monoclinic ZnPbMg2Te4 (Pm), +0.5% axial strain in the [100] direction / TPSSh / theoretical band gap 1.23 eV
trigonal RhNaS2 (P-3m1) / WC / mean electron mass 0.36 electron masses
CuF2 (Cmce), on the lattice of AuF2 / PBEsol+DMFT / largest lasting moment of a d shell in the paramagnet 0.985 μB / largest instantaneous moment of a d shell 0.995 μB
tetragonal Al4AuCuSc6 (I4/mmm) / DFT-HSE06 / theoretical band gap 0.00 eV
Y4Sb3Bi (Fmmm) / DFT (LDA) / theoretical band gap 0.00 eV
SnPt2S2Se4 (Cm) / DFT (LDA) (remark: doubtful: it relaxed to a cell whose proportions differ from the given one's by over 8%) / density of states within about 0.2 eV of the Fermi level 0.100 states/eV per atom
monoclinic Ga2Al2SSe5 (Cm) / HSE06+D3(BJ) / theoretical smallest direct gap 1.367 eV
triclinic ZnCd2PbSe4 (P1), P1-type order, 58% pairs of dissimilar atoms / DFT-HSE06 / volume 28.2 Å³ per atom
Hf2CS MAX phase, -3% biaxial strain in (0001), no Poisson relaxation / DFT-PBEsol / density of states within about 0.2 eV of the Fermi level 0.159 states/eV per atom / energy relative to the unstrained cell 40.20 meV/atom / mean in-plane stress, positive in tension -15.34 GPa
orthorhombic Al6RuRh5 (Cmmm) / DFT-r2SCAN / density of states within about 0.4 eV of the Fermi level 0.162 states/eV per atom / shear modulus (Hill average) 128.6 GPa / Young's modulus (Hill average) 322.2 GPa / Poisson's ratio (Hill average) 0.253 / longitudinal speed of sound in a polycrystal 6.899 km/s / transverse speed of sound in a polycrystal 3.968 km/s
Li3Sn (Fm-3m) / DFT-PBEsol / lattice constant a 6.504 Å / density 3.368 g/cm³ / mean distance to the nearest neighbour 2.816 Å
rhombohedral Tl2Hf5N3 (R-3m) / vdW-DF2 / density of states within about 0.2 eV of the Fermi level 0.383 states/eV per atom
C10H10F6IN2P (C2/m), -0.5% biaxial strain in the (100) plane / rVV10 (remark: doubtful) / mean electron mass 2.64 electron masses
orthorhombic NiFe7 (Pmmm), under biaxial strain of +1% in the (100) plane / DFT-PBEsol / longest distance from Ni to its first shell of neighbours 2.445 Å / strain normal to the (100) plane -1.200 %
Bi2O2ClBr, ultrathin sheet / SevenNet-l3i5+D3(BJ) (machine-learned potential) (remark: without LO-TO splitting) / top optical phonon 530 cm⁻¹
trigonal Al6Cu3Ru (P3m1) / DFT-r2SCAN / volume 14.8 Å³ per atom
Pd7Co (I4/mmm) / DFT-HSE06 (remark: not the ground state) / density of states within about 0.4 eV of the Fermi level 0.559 states/eV per atom / spin polarisation near the Fermi level -45.64 % / largest spin moment on one atom 2.715 μB
orthorhombic AlB4Sb5 (Imm2) / MACE-MPA-0 (machine-learned potential) / energy of formation 0.32 eV per atom
hexagonal SnAg3 (P63/mmc), under biaxial strain of +1.6% in the (10-10) plane / DFT-HSE06 (remark: doubtful) / density of states within about 0.2 eV of the Fermi level 0.181 states/eV per atom
orthorhombic Tl2BaO4 (Cmcm), uniaxial [001] strain of +1.5%, laterally clamped / PET-OMAD-S (machine-learned potential) / energy relative to the unstrained cell 1.737 meV/atom / uniaxial stress, positive in tension 2.340 GPa
monoclinic CdAlAg10 (C2/m), under biaxial strain of -1.5% in the (010) plane / TM / density of states within about 0.4 eV of the Fermi level 0.281 states/eV per atom
orthorhombic TaScO4 (Cmmm), -2% axial strain in the [010] direction / SevenNet-0 (machine-learned potential) / energy relative to the unstrained cell 3.665 meV/atom / uniaxial stress, positive in tension -4.929 GPa
orthorhombic Co4Ta3Ge2Si2 (Immm) / MACE-MPA-0 (machine-learned potential) / shear modulus (Hill average) 108.1 GPa / Young's modulus (Hill average) 280.6 GPa / Poisson's ratio (Hill average) 0.298 / longitudinal speed of sound in a polycrystal 5.840 km/s / transverse speed of sound in a polycrystal 3.133 km/s / elastic Debye temperature 438.1 K
tetragonal Ga2Pb (I4/mmm) / DFT-HSE06 / theoretical band gap 0.00 eV
monoclinic Si4AsN3O2 (Cc), P1-type order, 31% pairs of dissimilar atoms / DFT-PBEsol / bulk modulus 111 GPa
CrAs2 (Cmc21) / rSCAN (remark: doubtful: it includes the strain energy of another functional's geometry) / energy relative to the C2/m structure 29.71 meV/atom
tetragonal Bi2MgEu (I4/mmm) / PBEsol+SOC / net moment 1.71 μB per atom
CrN (P63/mmc), -2% uniaxial strain along [1-100] / DFT-r2SCAN / density of states within about 0.2 eV of the Fermi level 0.661 states/eV per atom / energy relative to the unstrained cell 6.149 meV/atom / uniaxial stress, positive in tension -11.94 GPa
tetragonal WCuRbO4 (I-4), under biaxial strain of +3% in the (001) plane / SCAN / theoretical smallest direct gap 2.103 eV
C4H6Cl10Si4 (P-1), at 8 GPa / HSE06+D3(BJ) / theoretical band gap 5.90 eV
hexagonal Ni5Pu (P6/mmm), under biaxial strain of +0.5% in the (0001) plane / mBEEF / theoretical band gap 0.00 eV
orthorhombic InAsSTe2 (Imm2) / DFT-HSE06 (remark: doubtful) / density of states within about 0.2 eV of the Fermi level 0.242 states/eV per atom